Calculated properties

compound & case & theory & remark & molecular ΔE_ads (negative for binding) [eV] \\
\hline
clean Ru(0001) & RuO4 adsorbed on a full inhibitor layer of isopropanol (bound by iPrOH → C3H7O* + ½ H2; 3.8 per nm²), surface cell area 1.57 nm² & optB88-vdW//r2SCAN+rVV10 & not checked against measurements; the inhibitors move aside, over an unknown barrier & -4.17 \\
a-SiO2 with an OH site density of 4.1 sites/nm² & tetrakis(dimethylamido)hafnium adsorbed on a full inhibitor layer of trimethoxy(propyl)silane (bound by Si(nPr)(OMe)3 + H* → SiC5H13O2* + CH4O; 2.8 per nm²), surface cell area 1.45 nm² & HSE06-D3(BJ)//r2SCAN+rVV10 & not checked against measurements; one patch of a glass that a learned potential made; the slab has a lower form & -0.73 \\
clean Mo(110) & trimethylindium adsorbed on a full inhibitor layer of butanethiol (bound by BuSH → C4H9S* + ½ H2; 5.9 per nm²), less one molecule per cell,, surface cell area 1.54 nm² & rev-vdW-DF2//r2SCAN+rVV10 & not checked against measurements & -0.38 \\
β-Si3N4(0001) slab carrying 6.0 OH and 6.0 NH surface groups per nm² & tricarbonyl(trimethylenemethane)ruthenium adsorbed on a full inhibitor layer of (dimethylamino)trimethylsilane (bound by SiMe3(NMe2) + H* → SiC3H9* + C2H7N; 2.0 per nm²), less one molecule per cell,, surface cell area 1.50 nm² & HSE06-D3(BJ)//r2SCAN+rVV10 & not checked against measurements; the slab has a lower form & -0.73 \\
clean W(110) & tetrakis(ethylmethylamido)hafnium adsorbed on a full inhibitor layer of butanethiol (bound by BuSH → C4H9* + S* + ½ H2; 2.7 per nm²), surface cell area 1.48 nm² & optB88-vdW//r2SCAN+rVV10 & not checked against measurements; its electronic state is in doubt & -1.35 \\
amorphous HfO2 with 6.7 OH per nm² & bis(cyclopentadienyl)dimethylhafnium adsorbed on a full inhibitor layer of acetylacetone (enol) (bound by Hacac + OH* → C5H7O2* + H2O; 3.3 per nm²), less one molecule per cell,, 1.19 nm² cell & rev-vdW-DF2//r2SCAN+rVV10 & not checked against measurements; one patch of a glass that a learned potential made & -0.54 \\
amorphous Al2O3 with 7.2 OH per nm² & MoO2Cl2 adsorbed on a full inhibitor layer of (dimethylamino)trimethylsilane (bound by SiMe3(NMe2) + H* → SiC3H9* + C2H7N; 2.7 per nm²), less one molecule per cell,, 1.11 nm² cell & ωB97M-V//r2SCAN+rVV10 & not checked against measurements; one patch of a glass that a learned potential made; the slab has a lower form & -1.43 \\
clean Cu(111) & dichlorobis(cyclopentadienyl)hafnium adsorbed, surface cell area 0.88 nm² & rev-vdW-DF2//r2SCAN+rVV10 & this method missed its lab check on desorption & -0.75 \\
bare (100) face of TiN & MoCl5 adsorbed on a full inhibitor layer of butylphosphonic acid (bound by BuPO3H2 → PC4H10O3* + ½ H2; 5.6 per nm²), less one molecule per cell,, surface cell area 1.78 nm² & r2SCAN+rVV10 & not checked against measurements; the adsorbed precursor is ionized, so this holds only at about one per cell & -1.73 \\